{"compound": "the reaction Ru(acac)3* → Ru(acac)2* + acac* on Ru(0001) precovered with 3.8 NH per nm²", "system": "1.59 nm² cell, acac: acetylacetonate", "method": "rev-vdW-DF2", "remark": "the barrier may be too high, as the path starts above the reactants' lowest state; DFT didn't follow the whole path", "length of the breaking Ru-O bond in the transition state [Å]": 2.10, "ν_imag of the transition state (magnitude, slab frozen) [cm^-1]": 18, "net atomic Bader charges summed over the adsorbate in the transition state [e]": -1.40, "zero-point vibrational energy correction to the forward reaction barrier [eV]": -0.01}